Simulation summary

InGa4As4Sb in Imm2 by PET-OMAD-S (machine-learned potential) -> polycrystalline shear modulus in the Voigt-Reuss-Hill approximation 31.19 GPa, Young's modulus (Voigt–Reuss–Hill average) 79.23 GPa, polycrystalline Poisson's ratio ν (Hill average) 0.270, Vickers hardness H_V from an empirical formula 4.710 GPa, longitudinal sound speed in the polycrystalline material 4.268 km/s, aggregate shear-wave velocity V_S 2.396 km/s
Nb8Ir in #69 by PET-OMAD-S (machine-learned potential) -> polycrystalline shear modulus in the Voigt-Reuss-Hill approximation 49.78 GPa, Young's modulus (Voigt–Reuss–Hill average) 136.2 GPa, polycrystalline Poisson's ratio ν (Hill average) 0.368, longitudinal sound speed in the polycrystalline material 4.858 km/s, aggregate shear-wave velocity V_S 2.220 km/s, Debye temperature (elastic) 289.2 K
Ti3MoCo2 in #123 by MACE-MPA-0 (machine-learned potential) -> polycrystalline shear modulus in the Voigt-Reuss-Hill approximation 47.49 GPa, Young's modulus (Voigt–Reuss–Hill average) 130.0 GPa, elastic tensor component C11 245.9 GPa, elastic tensor component C12 139.4 GPa, elastic tensor component C13 117.7 GPa, elastic tensor component C33 242.5 GPa
Ca2Ag in #140 by PET-OMAD-S (machine-learned potential) -> polycrystalline shear modulus in the Voigt-Reuss-Hill approximation 16.09 GPa, Young's modulus (Voigt–Reuss–Hill average) 40.88 GPa, elastic tensor component C11 52.46 GPa, elastic tensor component C12 21.29 GPa, elastic tensor component C13 19.11 GPa, elastic tensor component C33 44.19 GPa
ordered CuIn0.5Al0.5Te2 in #82 by PET-OMat-S (machine-learned potential) -> polycrystalline shear modulus in the Voigt-Reuss-Hill approximation 20.06 GPa, Young's modulus (Voigt–Reuss–Hill average) 52.50 GPa, elastic tensor component C11 62.14 GPa, elastic tensor component C12 37.52 GPa, elastic tensor component C13 37.54 GPa, elastic tensor component C33 62.22 GPa
CoPdNi2 in #187 by SevenNet-0 (machine-learned potential) -> polycrystalline shear modulus in the Voigt-Reuss-Hill approximation 61.14 GPa, Young's modulus (Voigt–Reuss–Hill average) 166.1 GPa, elastic tensor component C11 286.2 GPa, elastic tensor component C12 184.2 GPa, elastic tensor component C13 110.6 GPa, elastic tensor component C33 374.0 GPa
Cu2HgGeSe2Te2 in Fmm2 by SevenNet-l3i5 (machine-learned potential) -> polycrystalline shear modulus in the Voigt-Reuss-Hill approximation 16.38 GPa, Young's modulus (Voigt–Reuss–Hill average) 44.34 GPa, polycrystalline Poisson's ratio ν (Hill average) 0.353, longitudinal sound speed in the polycrystalline material 3.382 km/s, aggregate shear-wave velocity V_S 1.610 km/s, Debye temperature (elastic) 180.3 K
Cd4ZnHgS6 in #8 by PET-OMAD-S (machine-learned potential) -> polycrystalline shear modulus in the Voigt-Reuss-Hill approximation 19.04 GPa, Young's modulus (Voigt–Reuss–Hill average) 51.83 GPa, maximum zone-centre phonon frequency ω_max of the modelled cell 300.9 cm⁻¹, ΔE_mix vs. Imm2 Cd2HgS3 and Imm2 Cd2ZnS3 2.18 meV atom⁻¹, polycrystalline Poisson's ratio ν (Hill average) 0.361, longitudinal sound speed in the polycrystalline material 4.070 km/s
Pt3AgO6 in #65 by MACE-MPA-0 (machine-learned potential) -> polycrystalline shear modulus in the Voigt-Reuss-Hill approximation 56.16 GPa, Young's modulus (Voigt–Reuss–Hill average) 151.3 GPa, polycrystalline Poisson's ratio ν (Hill average) 0.347, longitudinal sound speed in the polycrystalline material 4.709 km/s, aggregate shear-wave velocity V_S 2.276 km/s, Debye temperature (elastic) 331.9 K
ordered InP0.5Sb0.5 in #46 by DFT-PBEsol -> polycrystalline shear modulus in the Voigt-Reuss-Hill approximation 23.92 GPa, Young's modulus (Voigt–Reuss–Hill average) 62.19 GPa, polycrystalline Poisson's ratio ν (Hill average) 0.300, Vickers hardness H_V from an empirical formula 3.611 GPa, longitudinal sound speed in the polycrystalline material 3.965 km/s, aggregate shear-wave velocity V_S 2.119 km/s
Cs3F2Cl in P-3m1 by DFT-PBEsol -> polycrystalline shear modulus in the Voigt-Reuss-Hill approximation 8.87 GPa, Young's modulus (Voigt–Reuss–Hill average) 23.30 GPa, elastic tensor component C11 30.35 GPa, elastic tensor component C12 14.37 GPa, elastic tensor component C13 16.84 GPa
V4Mn7NiGa4 in #215 by SevenNet-0 (machine-learned potential) -> polycrystalline shear modulus in the Voigt-Reuss-Hill approximation 35.80 GPa, Young's modulus (Voigt–Reuss–Hill average) 100.1 GPa, maximum zone-centre phonon frequency ω_max of the modelled cell 257.7 cm⁻¹, ΔE_mix vs. Fm-3m VMn2Ga and Fm-3m VNi2Ga -15.22 meV atom⁻¹, polycrystalline Poisson's ratio ν (Hill average) 0.398, longitudinal sound speed in the polycrystalline material 5.189 km/s
IrCoPtAl in #99 by PET-OMat-S (machine-learned potential) -> polycrystalline shear modulus in the Voigt-Reuss-Hill approximation 94.09 GPa, Young's modulus (Voigt–Reuss–Hill average) 243.8 GPa, elastic tensor component C11 347.7 GPa, elastic tensor component C12 82.20 GPa, elastic tensor component C13 163.4 GPa, elastic tensor component C33 276.8 GPa
Nb2CrRu3 in R-3m by PET-OMat-S (machine-learned potential) -> polycrystalline shear modulus in the Voigt-Reuss-Hill approximation 61.57 GPa, Young's modulus (Voigt–Reuss–Hill average) 169.7 GPa, elastic tensor component C11 341.4 GPa, elastic tensor component C12 181.7 GPa, elastic tensor component C13 176.6 GPa, elastic tensor component C33 331.1 GPa
Sc6GeTe4S in #12 by PET-OMat-S (machine-learned potential) -> polycrystalline shear modulus in the Voigt-Reuss-Hill approximation 31.06 GPa, Young's modulus (Voigt–Reuss–Hill average) 79.60 GPa, maximum zone-centre phonon frequency ω_max of the modelled cell 316.2 cm⁻¹, ΔE_mix vs. C2/m Sc6GeS5 and C2/m Sc6GeTe5 23.10 meV atom⁻¹, polycrystalline Poisson's ratio ν (Hill average) 0.281, longitudinal sound speed in the polycrystalline material 4.448 km/s
La3Au2As4 in #12 by MACE-MPA-0 (machine-learned potential) -> polycrystalline shear modulus in the Voigt-Reuss-Hill approximation 23.76 GPa, Young's modulus (Voigt–Reuss–Hill average) 63.36 GPa, polycrystalline Poisson's ratio ν (Hill average) 0.333, longitudinal sound speed in the polycrystalline material 3.420 km/s, aggregate shear-wave velocity V_S 1.710 km/s, Debye temperature (elastic) 194.8 K